Calculated properties

anatase TiO2 (I4_1/amd), manganese interstitial, growth conditions chosen to minimise the dopant's formation energy, Mn chemical potential -0.32 eV referenced to the element / r2SCAN with HSE06 band edges (remark: a lower state may be missing; an unsure finite-size correction; not checked against measurements) / ΔE_f(q = +6) with the Fermi energy at the VBM: -12.32 eV / ΔE_f(q = +5) with the Fermi energy at the VBM: -11.89 eV
Ru2Al3 (I4/mmm), r2SCAN-relaxed structure / HSE06 / a-axis ρ₀λ figure of merit in the constant-mean-free-path approximation: 14.0 ×10⁻¹⁶ Ω m² / ρ₀λ product along c (constant mean free path approximation): 31.9 ×10⁻¹⁶ Ω m² / ratio λ/⟨σ⟩ of mean free path to direction-averaged conductivity (constant λ): 17.2 ×10⁻¹⁶ Ω m²
gaseous GeF(dmamp), name: (1-dimethylamino-2-methyl-2-propoxo)fluorogermanium / PBE0-D3(BJ)//ωB97X-D3(BJ) (remark: not checked against measurements) / ionisation energy (vertical): 8.55 eV / adiabatic IP: 7.93 eV
reaction Ru(tmm)(CO)3* → Ru(CH2C(CH)CH2)(CO)3* + H* on Al-terminated RuAl(100) precovered with 1.9 tmm per nm², 1.61 nm² cell, tmm: trimethylenemethane / harmonic transition-state theory on optB88-vdW//rev-vdW-DF2 (remark: the same calculation in rev-vdW-DF2 missed its lab check on clean surfaces' barriers; may be too fast, as any rise to the separated fragments isn't counted) / base-10 logarithm of the forward reaction rate constant in s⁻¹ at 200 °C: 2.1 / base-10 logarithm of the forward reaction rate constant in s⁻¹ at 300 °C: 4.0 / base-10 logarithm of the forward reaction rate constant in s⁻¹ at 400 °C: 5.3
reaction CH2C(CH)CH2* + O* → CH2C(C)CH2* + OH* on the Ru(0001) surface / rev-vdW-DF2 / TS C···H distance (bond cleavage): 1.48 Å / forming H-O bond distance at the TS: 1.27 Å / rigid-slab imaginary frequency at the first-order saddle point, given as a positive number: 1624 1/cm / transition-state net Bader charge of the adsorbate: -1.32 e / zero-point energy correction to the forward activation energy: -0.13 eV
LaOsSi3 (I4mm), r2SCAN structure / HSE06 + Boltzmann transport with a constant mean free path (remark: not checked against measurements) / transverse Lorentz-force magnetoresistance Δρ/ρ (mean over three axes, B × MFP = 100 T nm): 0.58 % / transverse Lorentz-force magnetoresistance Δρ/ρ (mean over three axes, B × MFP = 1000 T nm): 24 % / three-axis-averaged longitudinal orbital magnetoresistance at Bλ = 100 T·nm: 0.17 % / three-axis-averaged longitudinal orbital magnetoresistance at Bλ = 1000 T·nm: 6.3 %
isolated neutral F–Ge atom pair, lowest potential curve found, separated-atom asymptote set to zero / scalar-relativistic MP2 (remark: not checked against measurements) / pair potential V(r) at r = 0.45 Å: 783.9 eV / pair potential V(r) at r = 0.5 Å: 572.7 eV / pair potential V(r) at r = 0.6 Å: 325.2 eV / pair potential V(r) at r = 0.7 Å: 195.7 eV / pair potential V(r) at r = 0.8 Å: 117.3 eV / pair potential V(r) at r = 0.9 Å: 66.82 eV
the gas-phase reaction Co(EtCp)2 → Co(cyclo[C(CH2)CHCHCHCH])(EtCp) + CH3 / ωB97M(2)//PBE0-D3(BJ) (remark: not checked against measurements; far from the other functionals; a ground state's spin is unsure) / enthalpy of reaction at 298 K: 178.5 kJ/mol
YGa2 (P6/mmm), r2SCAN-relaxed structure / r2SCAN + Boltzmann transport with a constant mean free path (remark: not checked against measurements; the lattice has imaginary phonons at 295 K in one or more functionals) / transverse Lorentz-force magnetoresistance Δρ/ρ (mean over three axes, B × MFP = 100 T nm): 0.67 % / transverse Lorentz-force magnetoresistance Δρ/ρ (mean over three axes, B × MFP = 1000 T nm): 24 % / three-axis-averaged longitudinal orbital magnetoresistance at Bλ = 100 T·nm: 0.26 % / three-axis-averaged longitudinal orbital magnetoresistance at Bλ = 1000 T·nm: 12 %
splitting of the Si–O linkage of Si(NHSiH3)(OSiH3)(OH)-OSiH3 (a molecular model of silicon oxynitride) by the HF2⁻ anion in aqueous media, 3 additional explicit H₂O, etchant at 1 mol L⁻¹, associative reaction path / ωB97M-V/C-PCM//B3LYP-D4 (remark: this method missed its lab check) / maximum Gibbs energy rise from the reactants or any minimum to a later transition state at 25 °C: 49.7 kJ/mol / lg(k/s⁻¹) per bond from Eyring theory at 25 °C and c(etchant) = 1 mol/L: 4.1
prereaction complex for the ligand exchange CuCl(g) + SiH2Cl2(g) → CuH(g) + SiHCl3(g), multiplicity = 1 / ωB97X-D3(BJ) / entropy minus the summed entropies of the isolated reactants, all at 1 bar and 298 K: -134.3 J/(mol K) / length of the extra copper-chlorine bond connecting the two reaction partners: 2.21 Å / order of the additional copper-chlorine bond between the two reacting species from Mayer analysis: 0.50 / Hirshfeld partial charge summed over the first reactant's atoms: -0.16 e
individual Co atom on the (111) surface of Rh / transition-state theory on r2SCAN+rVV10 with PBEsol's prefactor (remark: this method missed its lab check on barriers; the slab's magnetism may be an artefact; only a scale, as the barrier is under 3 kT) / adatom hop rate per path along the easy diffusion direction at 250 °C: 1.8e+11 s⁻¹ / adatom hop rate per path along the easy diffusion direction at 400 °C: 3.4e+11 s⁻¹
alpha-GaN, substitutional copper impurity at the gallium site, charge 0, spin 1, about Cs symmetry, nucleus: Cu with 4 N at 1.96 to 1.99 Å, part of the defect and with the most spin / r2SCAN on HSE06 geometries / local spin population from Voronoi analysis: 0.786 electrons
reaction cyclo[C(CH2CH3)CH2CH2CHCH]* → EtCpH* + H* on Ir(111), EtCpH: 1-ethylcyclopentadiene / RPBE//rev-vdW-DF2 (remark: not checked against measurements) / reaction energy E_rxn, non-interacting separate adsorbates: -0.41 eV
O vacancy occupied by a single H atom in amorphous In-Ga-Zn-O (In:Ga:Zn = 2:1:3), site-averaged / DD-PBE0 (remark: a learned potential made the glass; not checked against measurements; in r2SCAN it would probably ionise first at some sites) / lowest barrier for a single H hop between metal atoms, charge state +1: 1.76 eV / lowest E_b, metal-bound H → OH, single hop, charge +1: 1.32 eV
Mo(110)/a-Al2O3/Mo(110) stack with 6.2 extra O atoms per nm², Mo atom (bonded to 2 O at 2.06 to 2.34 Å and 9 Mo at 2.58 to 3.23 Å; in the electrode's outer plane) in a stack / LAK ΔSCF on r2SCAN geometries (remark: atoms' shifts narrowly missed their lab check; one small model of the interface; the stack has a lower, rebuilt form) / Mo 3d5/2 binding energy relative to the Fermi level, calibrated to one measured line: 228.15 eV / Mo 3d BE shift vs. the electrode-interior average: 0.04 eV
α-Al2O3, aluminum vacancy, net magnetization 3 μB (q = 0), 2 μB (q = -1) / HISS + one-dimensional multiphonon theory with HSE06 coupling (remark: the spin is unsure; the carrier changes its orbital on the way; from an extrapolated curve; other routes probably dominate; such values missed their lab check badly, and real capture can be far faster) / hole-capture cross section of the -1 charge state at room temperature, direct multiphonon process: 2.7e-16 cm²
aqueous-phase HF2⁻-induced Zn–O cleavage of Zn(OH)(H2O)2–OZn(OH)(H2O)2 (a cluster representing an oxide of In, Ga, Zn or Sn, such as IGZO or ITO), explicit solvation by 3 further H2O, 1 mol dm⁻³ etchant, mechanism in which the metal first coordinates the new ligand / ωB97M-V/C-PCM//B3LYP-D4 (remark: this method missed its lab check; the metal has fewer neighbors than in many solids, so may react far more easily than its film; the metal may hold too few waters; ωB97M-V's barriers on metals are below measured ones; forms with a further bridge, which can be much lower, were left out) / maximum Gibbs energy rise from the reactants or any on- or off-path minimum to a later transition state at 25 °C: 41.3 kJ/mol / lg(k/s⁻¹) per bond from Eyring theory at 25 °C and c(etchant) = 1 mol/L: 5.6
hydrogen-terminated Si(001)-2×1 surface, reaction SnCl2(g) + H* → SnHCl2* (insertion in a surface bond) at a surface Ge atom next to Si, lateral cell size 2.36 nm² / r2SCAN+rVV10 (remark: its k-points omit Γ, so the gap may be too wide) / E_HOMO − E_vac of the slab before the reaction step: -5.38 eV / slab LUMO energy relative to vacuum before the reaction step: -3.39 eV
isolated neutral Pd–Pb atom pair, lowest state found, impact parameter b = 0, vs. E_cm / scalar-relativistic Hartree-Fock (remark: not checked against measurements) / closest-approach distance at 300 eV: 1.017 Å / closest-approach distance at 1000 eV: 0.760 Å / closest-approach distance at 3000 eV: 0.558 Å
polar orthorhombic (Pca21) ZrO2 with Mg on 3.12% of the cation sites and compensating vacancies on 1.56% of the O sites, (111) film at +2% biaxial strain, one quasi-random Zr31MgO63 cell, uniform polarization reversal with the polar and spacer layers swapping roles / r2SCAN (remark: the same calculation in r2SCAN+rVV10 missed its lab check; real films switch at far lower fields) / intrinsic coercive field for forward switching, from the steepest slope of the energy path: 6.7 MV/cm / intrinsic E_c from the steepest slope of the path (backward): 4.9 MV/cm
reaction CH3NC* + O* → CH2NC* + OH* on the Co(0001) surface / optB88-vdW//rev-vdW-DF2 (remark: not checked against measurements) / reaction energy E_rxn, non-interacting separate adsorbates: 0.68 eV
supported Bi_4 cluster on a graphene sheet, unreacted adsorbed state / r2SCAN+rVV10 (remark: this method missed its lab check) / energy of the heaped or upright form less the flat-lying form: -1.50 eV
SiH3Cl adsorbed on Si/Ti-terminated Ti5Si3(0001) / optB88-vdW//rev-vdW-DF2 (remark: the same calculation in rev-vdW-DF2 missed its lab check on binding energies; the program warned about an electronic state) / harmonic free energy of adsorption at 10 Pa and 200 °C: -1.30 eV / harmonic free energy of adsorption at 10 Pa and 300 °C: -1.04 eV / harmonic free energy of adsorption at 10 Pa and 400 °C: -0.78 eV
MoP (P-6m2), freestanding 0.84 nm thick membrane with (10-10) surface orientation, made, 6 atomic layers thick, different top and bottom surfaces, ordered adsorption of F (9.7 atoms/nm²) on the P-terminated top only, conduction along [0001] at 300 K, resolved by projecting onto atom-centered spheres / r2SCAN / ballistic conductance fraction on the F adatoms: 1.0 % / fraction of the ballistic conductance carried by layer 1 from the top (P): 1.5 % / fraction of the ballistic conductance carried by layer 2 from the top (Mo): 37.7 % / fraction of the ballistic conductance carried by layer 3 from the top (P): 2.2 % / fraction of the ballistic conductance carried by layer 4 from the top (Mo): 15.5 % / fraction of the ballistic conductance carried by layer 5 from the top (P): 2.1 %
methyl-terminated amorphous SiO2 with residual OH (2.8 Si-CH3 and 1.4 OH per nm²), a model of SiOCH, reaction O-H* + AlMe3 → O-AlMe2* + CH4 (AlMe3 = trimethylaluminium), surface cell area 1.45 nm², p = 10 Pa / transition-state theory on HSE06-D3(BJ)//r2SCAN+rVV10 (remark: r2SCAN+rVV10 missed its lab check on sticking probabilities; one patch of a glass that a learned potential made; the slab may have a lower form) / Arrhenius activation energy of the surface reaction starting from the adsorbed state at 250 °C: 0.30 eV / log10 of the forward rate constant from the adsorbed state (s⁻¹) at 250 °C: 9.9 / log10(k_rev/s⁻¹) at 250 °C: -4.1 / log10 of the reaction probability per surface collision at 250 °C: -0.1
hydrogen-covered Si(001)-(2×1) surface, apart from the reaction site, with one antimony atom in the nearest equivalent top-layer site that has no bond to the reaction site, reaction Cl* + H* → HCl(g) (recombinative desorption) at neighbouring atoms of two dimers in one row (Si-Cl and Si-H), Sb with no H attached, in-plane cell area 2.36 nm2 / transition-state theory on r2SCAN+rVV10 (remark: this method missed its lab check on barriers; the products lie above the transition state) / log10[k(400 °C)/s⁻¹]: -8.1 / log10[k(600 °C)/s⁻¹]: -3.0 / log10[k(800 °C)/s⁻¹]: 0.2 / log10[k(1000 °C)/s⁻¹]: 2.4
F at the coincidence interface of Ir(111) with Ti-terminated TiN(111), one solute atom per 1.02 nm², matched at 16:13 surface cells, rotated by 13.9°, TiN strained by 0.8% and 0.8% / r2SCAN (remark: this method missed its lab check; an idealized interface, with no sites tried inside the TiN; the conductor would break within itself first) / Δ(2γ_int) per solute atom in the Rice-Wang model, solute on the Ir fracture surface (negative = embrittling): -1.33 eV / change in ideal work of separation per area, solute remaining on the Ir surface: -0.21 J m⁻²
low-density non-crystalline InGaZnO4 (mass density 4.75 g/cm³), O atom (bonded to 2 In and 2 Zn; 2.56 Å from the defect) at an O vacancy holding two H (charge 0; as two H on metals; the missing O was bonded to 2 In and 1 Ga; nearest metals Ga at 1.7 Å, In at 2.0 Å, In at 2.4 Å, Ga at 3.3 Å and Zn at 3.8 Å) / HSE06 on r2SCAN geometries (remark: such values missed their lab check; a learned potential made the glass) / ¹⁷O quadrupolar coupling constant C_Q: 4.00 MHz
amorphous In-Ga-Zn oxide (In:Ga:Zn = 2:2:1), Ga atom (bonded to 4 O; 2.69 Å from the defect) at interstitial H (charge +1; as a hydroxyl; nearest metals Ga at 2.4 Å, In at 2.5 Å, Ga at 2.7 Å, Ga at 2.8 Å and In at 3.2 Å) / r2SCAN (remark: such values missed their lab check; a learned potential made the glass) / nuclear quadrupole coupling constant C_Q of ⁷¹Ga: 11.8 MHz / EFG tensor asymmetry: 0.66
MoO(HCl)(NH2)Cl adsorbed on the Mo/N-terminated (001) surface of β-Mo2N / rev-vdW-DF2 (remark: this method missed its lab check; some starts fell apart, so it may be short-lived) / reaction energy of formation from solid molybdenum and the gases HCl, NH3, H2O and H2: -3.76 eV
amorphous Ga2O3, O atom (bonded to 3 Ga; 3.47 Å from the defect) at interstitial H (charge -1; as H on metal; nearest metals Ga at 1.5 Å, Ga at 2.3 Å, Ga at 3.0 Å, Ga at 3.4 Å and Ga at 3.5 Å) / LAK on r2SCAN geometries (remark: such values missed their lab check; a learned potential made the glass; usually not the lowest form at this charge; includes a lasting rearrangement of the glass) / ¹⁷O quadrupolar coupling constant C_Q: 5.73 MHz